First-principles data

Within HSE06 on r2SCAN geometries, vacancy on the As sublattice at the (110) antiphase domain boundary of aluminum arsenide (AlAs) (F$\bar{4}$3m, no. 216) (translated along the interface relative to the ideal geometry, total charge +1) (remark: not checked against measurements; the reference site may not be converged) is found to have a segregation energy (on the site nearest the fault plane, negative if bound) of -1.295 eV.
zinc blende GaN with Yb on 25% of the cation sites (stress-free, one quasi-random Ga36Yb12N48 cell) was studied in r2SCAN+rVV10, where its mean Bader charge of Ga equals 1.62 e, its mean Bader charge of Yb equals 1.91 e and its mean Bader charge of N equals -1.69 e.
Within ωB97M(2)//PBE0-D3(BJ), the gas-phase reaction PdCp(allyl) + H2 → Pd(allyl)H + CpH (remark: not checked against measurements; the saddle lies below the separated products; oxidative addition wasn't searched) is found to have an activation enthalpy at 298 K (one step, from separated reactants) of 116.3 kJ/mol.
the ZrCl$_3$(CO) + Cl⁺ dissociation channel of isolated ZrCl$_4$(CO)⁺ was studied in ωB97M-V//ωB97X-D3(BJ) (remark: not checked against measurements), where its dissociation energy at 0 K equals 6.92 eV.
Within r²SCAN, polar orthorhombic (Pca21) HfO2 with Er on 6.25% of the cation sites and compensating vacancies on 1.56% of the O sites ((111) film at -2% biaxial strain, one quasi-random Hf30Er2O63 cell, single domain, axis 1 the long one and 3 along the polarization as counted from fluorite) (remark: not checked against measurements) is found to have a piezoelectric constant e33 of -1.41 C/m², a piezoelectric constant e31 of -1.09 C/m², a piezoelectric constant e32 of -1.40 C/m², a piezoelectric constant e15 of -0.13 C/m² and a piezoelectric constant e24 of 0.69 C/m².
scission of surface-bound CF$_3$CO into surface-bound CF$_3$ and CO on Rh(111) predosed with N to 4.0 atoms/nm² (in-plane cell area 1.01 nm²) was studied in harmonic transition-state theory on RPBE//rev-vdW-DF2, where its log10 of the forward rate constant in s⁻¹ (200 °C) equals -1.7, its log10 of the forward rate constant in s⁻¹ (300 °C) equals 1.0, its log10 of the forward rate constant in s⁻¹ (400 °C) equals 2.9 and its log10 of the backward rate constant in s⁻¹ (300 °C, per site at unit coverages) equals -8.4.
the aqueous cleavage of the Ge-F bond of Ge(OH)3-F by H2O2 (keeping its O-O bond) (3 additional explicit water molecules, 1 M etchant, associative mechanism) was studied in ωB97M-V/C-PCM//B3LYP-D4 (remark: this method missed its lab check; in ωB97M-V/SMD it lies below a neighboring minimum, so is no barrier from that side), where its Gibbs energy of the second transition state relative to the separated reactants (H transfer, 25 °C) equals 25.9 kJ/mol.
The etch step (*O)SiF3 + HF(g) → *OH + SiF4(g) (HF breaking the last Si-O back bond, with a neighbouring group of the surface as the proton's relay; once the site has reacted with 1 HF) on α-quartz SiO2(0001) with 9.7 geminal silanols per nm² (1.44 nm² cell) was studied in transition-state theory on RPBE//r2SCAN+rVV10 (remark: r2SCAN+rVV10 missed its lab check on barriers; a higher saddle may lie on the way), where its log10 of the rate of crossing the barrier in s⁻¹ (from the gas at 1 Torr, per free site, 25 °C) equals -16.9, its log10 of the rate of crossing the barrier in s⁻¹ (from the gas at 1 Torr, per free site, 250 °C) equals -9.2, its log10 of the rate of crossing the barrier in s⁻¹ (from the gas at 1 Torr, per free site, 600 °C) equals -5.0, its log10 of the rate constant of crossing the barrier in s⁻¹ (from the adsorbed state, 25 °C) equals -10.5 and its log10 of the rate constant of crossing the barrier in s⁻¹ (from the adsorbed state, 250 °C) equals -1.1.
gaseous Zr(MeCp)⁺ (cation of: (methylcyclopentadienyl)zirconium) was studied in ωB97M-V//ωB97X-D3(BJ), where its ground-state spin multiplicity equals 3.
Within r2SCAN+rVV10, wurtzite-type AlN with dysprosium substituted on 8.33% of the cation sites (no applied stress, one SQS realization with cell contents Al$_{44}$Dy$_4$N$_{48}$) (remark: this method missed its lab check) is found to have an electromechanical coupling kt² of 8.4 %.
The reaction O-H* + HfCp2Cl2 → O-Hf(C5H5)2Cl* + HCl (HfCp2Cl2 = dichlorobis(cyclopentadienyl)hafnium) on amorphous WO3 with 4.1 OH per nm² (a model of tungsten's native oxide) (1.46 nm² cell, gas at 10 Pa) was studied in transition-state theory on HSE06-D3(BJ)//r2SCAN+rVV10 (remark: r2SCAN+rVV10 missed its lab check on sticking probabilities; a lower path may exist; a structure isn't fully relaxed; one patch of a glass that a learned potential made), where its log10 of the net rate per site in s⁻¹, ignoring competing reactions (150 °C) equals 4.0, its log10 of the net rate per site in s⁻¹, ignoring competing reactions (250 °C) equals 3.3, its log10 of the net rate per site in s⁻¹, ignoring competing reactions (350 °C) equals 2.5 and its log10 of the net rate per site in s⁻¹, ignoring competing reactions (450 °C) equals 1.9.
The initial uptake of HfCl4 after the inhibitor ethanol (100 Pa; a full layer wherever it stays) on clean C54 TiSi$_2$(001) versus amorphous SiO$_2$ with 4.1 OH groups per nm² (partial pressure of the precursor: 10 Pa) was studied in transition-state theory on optB88-vdW//r2SCAN+rVV10 (no better than guessing on published processes) (remark: r2SCAN+rVV10 missed its lab check on sticking probabilities; first steps on ideal surfaces, not a film's selectivity; one patch of a glass that a learned potential made; the limits are for a further step that takes 1 s or no time; the slab has a lower form; this approach missed its lab check on selectivity; uptake on TiSi2(001) is rough), where its lower limit of log10 of the uptake rate on TiSi2(001) over that on SiO2 (150 °C) equals -22.0, its lower limit of log10 of the uptake rate on TiSi2(001) over that on SiO2 (250 °C) equals -21.2, its lower limit of log10 of the uptake rate on TiSi2(001) over that on SiO2 (350 °C) equals -20.5, its upper limit of log10 of the uptake rate on TiSi2(001) over that on SiO2 (150 °C) equals -9.0, its upper limit of log10 of the uptake rate on TiSi2(001) over that on SiO2 (250 °C) equals -8.1 and its upper limit of log10 of the uptake rate on TiSi2(001) over that on SiO2 (350 °C) equals -7.4.
Within GGA-PBEsol, layered hexagonal GaN doped with 4.17 cat% Sc, held flat (no applied stress, one SQS realization with cell contents Ga$_{46}$Sc$_2$N$_{48}$) is found to have a lattice constant a of 3.325 Å and a lattice constant c of 4.696 Å.
Within HSE06 (relaxed in HSE06), an interstitially incorporated H$_2$ molecule in amorphous gallium-zinc oxide (Ga:Zn molar ratio of 1:2) (E$_F$ = E$_{CBM}$, with respect to H$_2$(g)) (remark: a learned potential made the glass; not checked against measurements) is found to have a standard deviation over sites beside voids of the formation energy (charge 0, where H2 stays whole) of 0.08 eV.
Mo(CH2CHCH2)(CO) adsorbed on Mo(321) was studied in rev-vdW-DF2, where its shortest bond from adsorbate Mo to surface Mo equals 2.63 Å, its shortest bond from adsorbate C to surface Mo equals 2.15 Å, its shortest bond from adsorbate O to surface Mo equals 2.13 Å, its longest Mo-C bond length within the adsorbate equals 2.47 Å, its longest C-C bond length within the adsorbate equals 1.48 Å and its C-O bond length within the adsorbate equals 1.42 Å.
an As dangling bond (backed by three Ga) with added H near the interface of HfO2 on GaAs(110) (d = 0.9 Å into GaAs, measured from interface 1 (HfO$_2$ on the upper (110) face of GaAs)) was studied in HSE (remark: one site in one model), where its net spin moment (charge state 0) equals 0.00 μB.